{"formula": "trigonal In3Pd2", "sg": "P-3m1", "xc": "r²SCAN", "mean on site force constant (Pd) [N/m]": 94, "mean on site force constant (In) [N/m]": 101}
{"formula": "rhombohedral PtNi2Si4", "sg": "R-3m", "xc": "r²SCAN", "mean on site force constant (Ni) [N/m]": 219, "mean on site force constant (Pt) [N/m]": 153, "mean on site force constant (Si) [N/m]": 156}
{"formula": "rhombohedral EuRbO2", "sg": "R-3m", "xc": "r²SCAN", "mean on site force constant (Rb) [N/m]": 46, "mean on site force constant (Eu) [N/m]": 195, "mean on site force constant (O) [N/m]": 93}
{"formula": "rhombohedral RhCaBa3O6", "sg": "R-3c", "xc": "r²SCAN", "mean on site force constant (Ba) [N/m]": 102, "mean on site force constant (Ca) [N/m]": 155, "mean on site force constant (Rh) [N/m]": 468, "mean on site force constant (O) [N/m]": 127}
{"formula": "orthorhombic CuYS2", "sg": "P2_12_12_1", "xc": "r²SCAN", "mean on site force constant (Y) [N/m]": 132, "mean on site force constant (Cu) [N/m]": 39, "mean on site force constant (S) [N/m]": 117}
{"formula": "rhombohedral Co3Sb4O6F6", "sg": "R3", "xc": "r2SCAN+U", "mean on site force constant (Co) [N/m]": 196, "mean on site force constant (Sb) [N/m]": 307, "mean on site force constant (O) [N/m]": 216, "mean on site force constant (F) [N/m]": 72}
{"formula": "tetragonal CuYOSe", "sg": "P4/nmm", "xc": "r²SCAN", "mean on site force constant (Y) [N/m]": 196, "mean on site force constant (Cu) [N/m]": 37, "mean on site force constant (O) [N/m]": 189, "mean on site force constant (Se) [N/m]": 102}
{"formula": "monoclinic Si2SeS3", "sg": "Cm", "xc": "r2SCAN+rVV10", "mean on site force constant (Si) [N/m]": 306, "mean on site force constant (Se) [N/m]": 159, "mean on site force constant (S) [N/m]": 181}
{"formula": "orthorhombic yttrium orthoscandate (YScO3)", "sg": "Ibca", "xc": "r²SCAN", "mean on site force constant (Y) [N/m]": 281, "mean on site force constant (Sc) [N/m]": 224, "mean on site force constant (O) [N/m]": 176}
{"formula": "orthorhombic Ga2CaTe4", "sg": "Cccm", "xc": "r2SCAN+rVV10", "mean on site force constant (Ca) [N/m]": 35, "mean on site force constant (Ga) [N/m]": 125, "mean on site force constant (Te) [N/m]": 96}
{"formula": "trigonal CrHoTeO6", "sg": "P-31c", "xc": "r2SCAN+U", "mean on site force constant (Ho) [N/m]": 187, "mean on site force constant (Cr) [N/m]": 404, "mean on site force constant (Te) [N/m]": 754, "mean on site force constant (O) [N/m]": 240}
{"formula": "rhombohedral In4MnCuS8", "sg": "R3m", "xc": "r²SCAN", "mean on site force constant (Cu) [N/m]": 49, "mean on site force constant (Mn) [N/m]": 101, "mean on site force constant (In) [N/m]": 128, "mean on site force constant (S) [N/m]": 117}
{"formula": "tetragonal SnCrSbO6", "sg": "P4_2nm", "xc": "r2SCAN+U", "mean on site force constant (Cr) [N/m]": 356, "mean on site force constant (Sn) [N/m]": 432, "mean on site force constant (Sb) [N/m]": 567, "mean on site force constant (O) [N/m]": 256}
{"formula": "SrZn2As2", "sg": "P-3m1", "xc": "r²SCAN", "mean on site force constant (Sr) [N/m]": 76, "mean on site force constant (Zn) [N/m]": 71, "mean on site force constant (As) [N/m]": 122}
{"formula": "CHA-type silicon(IV) oxide", "xc": "r²SCAN", "mean on site force constant (Si) [N/m]": 802, "mean on site force constant (O) [N/m]": 423}
{"formula": "tetragonal calcium methanoate (C2H2CaO4)", "sg": "P4_32_12", "xc": "r2SCAN+rVV10", "mean on site force constant (Ca) [N/m]": 129, "mean on site force constant (H) [N/m]": 215, "mean on site force constant (C) [N/m]": 932, "mean on site force constant (O) [N/m]": 422}